When LaAgCdAs₂ (#156) (gap: HSE06, wavelength: 2000, thickness: 500) is calculated with r2SCAN+rVV10 with independent particles and HSE06's gap, the high-frequency dielectric constant ε∞ in the independent-particle approximation is 14.17. We ran r2SCAN+rVV10 with independent particles and HSE06's gap on W3Se2S4 (P-62m) and found that its high-frequency dielectric constant ε∞ in the independent-particle approximation is 9.91, its spread in the absorption edge across light polarizations is 0.74 eV, its theoretical maximum solar cell efficiency for a film 500 nm thick is 13.6 % and its absorption coefficient at 589 nm is 0.01 per μm. We ran r2SCAN with independent particles and HSE06's gap on SrTi₂SnO₆ (#160) and found that its high-frequency dielectric constant ε∞ in the independent-particle approximation is 5.66, its spread in the absorption edge across light polarizations is 0.15 eV, its theoretical maximum solar cell efficiency for a film 500 nm thick is 5.7 % and its absorption coefficient at 589 nm is 0.00 per μm. We ran r2SCAN+rVV10 with independent particles and HSE06's gap on Cs2SnCl4 (I4/mmm) and found that its high-frequency dielectric constant ε∞ in the independent-particle approximation is 3.78, its spread in the absorption edge across light polarizations is 1.13 eV, its theoretical maximum solar cell efficiency for a film 500 nm thick is 23.3 % and its absorption coefficient at 589 nm is 9.44 per μm. When Rb2SBr6 (Fm-3m) is calculated with r2SCAN+rVV10 with independent particles and r2SCAN+rVV10's gap, the high-frequency dielectric constant ε∞ in the independent-particle approximation is 6.59 and the spread in the absorption edge across light polarizations is 0.00 eV.